First-principles data

Compound & Case & Theory & Remark & Result \\
\hline
gaseous Mo(CNMe) & name: (methyl isocyanide)molybdenum & PBE0-D3(BJ)//ωB97X-D3(BJ) & not checked against measurements; a ground state's spin is unsure & adiabatic ionization energy 5.44 eV; vertical electron affinity 0.59 eV; adiabatic electron affinity 0.64 eV \\
gaseous Re(NMe2) & name: (dimethylamido)rhenium & ωB97M-V//ωB97X-D3(BJ) & not checked against measurements; a ground state's spin is unsure & adiabatic ionization energy 6.95 eV \\
gaseous Sb & name: antimony atom & ωB97M-V//ωB97X-D3(BJ) & not checked against measurements; an atom's spin-orbit lowering may be too small & adiabatic ionization energy 8.58 eV \\
gaseous c-C4F8 & name: octafluorocyclobutane & ωB97M-V//ωB97X-D3(BJ) & - & adiabatic ionization energy 11.25 eV; adiabatic electron affinity 0.69 eV \\
gaseous SnF4(OH2) & name: aquatetrafluorotin & r²SCAN-D4//ωB97X-D3(BJ) & not checked against measurements; DFT may falsely share the charge between the ion's pieces & adiabatic ionization energy (the cation is in loosely held pieces) 11.84 eV \\
gaseous CF3CH(CF2)OH & - & ωB97M-V//ωB97X-D3(BJ) & not checked against measurements & adiabatic ionization energy 8.23 eV \\
gaseous Sn(GeH3)Cl2 & name: dichloro(germyl)tin & ωB97M-V//ωB97X-D3(BJ) & not checked against measurements & adiabatic ionization energy 7.52 eV \\
gaseous GeHF2Cl & name: chlorodifluorogermane & ωB97M-V//ωB97X-D3(BJ) & not checked against measurements & adiabatic ionization energy 12.00 eV; adiabatic electron affinity 1.03 eV; anion vertical detachment energy 3.20 eV \\
gaseous WF5(NEt2) & name: (diethylamido)pentafluorotungsten & B2GP-PLYP-D3(BJ)//ωB97X-D3(BJ) & not checked against measurements; the ion is at best metastable & adiabatic ionization energy 9.13 eV \\
gaseous IrF2Cl & name: chlorodifluoroiridium & ωB97M-V//ωB97X-D3(BJ) & not checked against measurements; a ground state's spin is unsure & adiabatic ionization energy 10.50 eV; adiabatic electron affinity 3.20 eV; anion vertical detachment energy 3.46 eV \\
gaseous PGMEA & name: 1-methoxy-2-propyl acetate & PBE0-D3(BJ)//ωB97X-D3(BJ) & not checked against measurements & adiabatic ionization energy (the cation is rearranged) 8.15 eV \\
gaseous GeFCl3 & name: trichlorofluorogermane & r²SCAN-D4//ωB97X-D3(BJ) & not checked against measurements & adiabatic ionization energy 11.40 eV; vertical electron affinity 0.59 eV; adiabatic electron affinity 2.05 eV; anion vertical detachment energy 3.60 eV \\
gaseous GaCl3(PH3) & name: trichloro(phosphine)gallium & CCSD(T)//ωB97X-D3(BJ) & not checked against measurements; DFT may falsely share the charge between the ion's pieces & adiabatic ionization energy (the cation is in loosely held pieces) 9.89 eV \\
gaseous GeCl3Br & name: bromotrichlorogermane & PBE0-D3(BJ)//ωB97X-D3(BJ) & not checked against measurements & adiabatic ionization energy 10.68 eV; vertical electron affinity 0.97 eV; adiabatic electron affinity 2.12 eV; anion vertical detachment energy 3.53 eV \\
gaseous Te(NH2) & name: amidotellurium & ωB97M-V//ωB97X-D3(BJ) & not checked against measurements; a ground state's spin is unsure & adiabatic ionization energy 8.16 eV \\
gaseous ZrBr2 & name: zirconium dibromide & CCSD(T)//ωB97X-D3(BJ) & not checked against measurements & adiabatic ionization energy 7.18 eV; vertical electron affinity 1.53 eV \\
gaseous CoI2 & name: cobalt diiodide & ωB97M-V//ωB97X-D3(BJ) & not checked against measurements; a ground state's spin is unsure & adiabatic ionization energy 9.69 eV \\
gaseous SnCl2(dmae) & name: dichloro(2-dimethylaminoethoxo)tin & ωB97M-V//ωB97X-D3(BJ) & not checked against measurements & adiabatic ionization energy 6.49 eV \\
gaseous allyl & name: allyl radical & r²SCAN-D4//ωB97X-D3(BJ) & - & adiabatic ionization energy 8.31 eV \\
gaseous Rh(OAc)2 & name: bis(acetato)rhodium & ωB97M-V//ωB97X-D3(BJ) & not checked against measurements; a ground state's spin is unsure & adiabatic ionization energy 8.67 eV \\
gaseous HfCl(NEt2) & name: chloro(diethylamido)hafnium & ωB97M-V//ωB97X-D3(BJ) & not checked against measurements; the spin-orbit correction may lower a closed shell slightly too much & adiabatic ionization energy (the cation is rearranged) 6.16 eV \\
gaseous Ni(dmamp)2 & name: bis(1-dimethylamino-2-methyl-2-propoxo)nickel & B2GP-PLYP-D3(BJ)//ωB97X-D3(BJ) & not checked against measurements & adiabatic ionization energy 6.20 eV; adiabatic electron affinity 0.54 eV; anion vertical detachment energy 1.12 eV \\
gaseous MoCp2Cl & name: chlorobis(cyclopentadienyl)molybdenum & PBE0-D3(BJ)//ωB97X-D3(BJ) & not checked against measurements; a ground state's spin is unsure & adiabatic ionization energy 6.24 eV \\
gaseous Pt(CO)3 & name: tricarbonylplatinum & B2GP-PLYP-D3(BJ)//ωB97X-D3(BJ) & this method's mean absolute error is over its lab check's limit & adiabatic ionization energy 8.66 eV \\